Q: What does LAK on r²SCAN geometries give for a Ga atom (bonded to 4 O; 2.37 Å from the defect) at interstitial H (charge -1; as a hydroxyl; nearest metals Ga at 2.4 Å, In at 2.6 Å, In at 2.6 Å, Zn at 3.0 Å and Ga at 3.2 Å) in amorphous InGaZnO4 (cooled at 270 K/ps) (remark: such values missed their lab check; a learned potential made the glass; it may ionize in a larger cell; metals trap two of the electrons, and in HSE06 such forms are almost never as stable as charge +1; includes a lasting rearrangement of the glass)?
A: The gallium-71 quadrupolar coupling C_Q is 18.2 MHz.